According to DFT (r2SCAN), AgIrTi4 in P4/mmm, #123 has a volume per atom of 16.3 A^3/atom. According to MACE-MPA-0 (machine-learned potential), CaBa2O3 in C2/c, #15 has a formation energy per atom of -2.65 eV atom⁻¹. At the r2SCAN+rVV10 level, Fe2Y2BC in Imma, #74 shows a formation energy per atom of -0.21 eV atom⁻¹. At the BEEF-vdW level, AgSr2LiSb2 in P-6m2, #187 shows a formation energy per atom of -0.84 eV atom⁻¹. According to AK13, GaNa2F5 in P4/mmm, #123 has a mean electronic dielectric constant ε_∞ of 1.679, a directionally averaged long-wavelength refractive index of 1.296 and a double refraction (n_e − n_o) of 0.018. According to r2SCAN+rVV10, NiLaON in Pmmm, #47 has an electronic density of states near the Fermi level (within about 0.4 eV) of 0.485 states/eV per atom and a mixing enthalpy with respect to P4/mmm LaNiO2 and P4/mmm LaNiN2 of -26.03 meV per atom. At the HSE03 level, Cu2IrPt in Fm-3m, #225 shows a calculated energy band gap of 0.00 eV. At the DFT (PBEsol) level, Ga2BAs3 in P3m1 shows a volume per atom of 19.5 A^3/atom. According to DFT (r2SCAN), InGa4P5 in R3m has a volume per atom of 21.3 A^3/atom. According to DFT (r2SCAN), HfNaS2 in R-3m, #166 has a mass per unit volume of 5.702 g/cm3, a mean NN distance of 2.641 Å, a unit-cell parameter a of 3.638 Å, a unit cell dimension c of 20.24 Å and a mean distance between the hafnium site and the 6 closest atoms of 2.585 Å. According to PET-OMat-S (machine-learned potential), CdZn3Se3Te in Pmm2 (+2.4% uniaxial strain along [010]) has a wavenumber of the lowest-lying optical phonon at the Brillouin zone centre (negative if imaginary) of 46.13 1/cm. According to SevenNet-l3i5 (machine-learned potential), Ga4V2Sc in I4/mmm, #139 has a volume per atom of 15.7 A^3/atom. According to DFT (r2SCAN), BiAg2Ni3 in P-6m2, #187 (with the lattice vectors of Ni3In2Bi) has an electronic density of states near the Fermi level (within about 0.2 eV) of 0.814 states/eV per atom. At the hybrid DFT (HSE06) level, In2Al2P3As in P-4m2 (on the lattice of In2Ga2P3As) shows a calculated energy band gap of 1.89 eV. According to GLLB-SC, ZnBeTe2 in P3m1, #156 has an effective mass of electrons of 0.36 m0. According to PET-OMat-S (machine-learned potential), Sr2RhAuN in P4/mmm has a formation energy per atom of -0.70 eV atom⁻¹.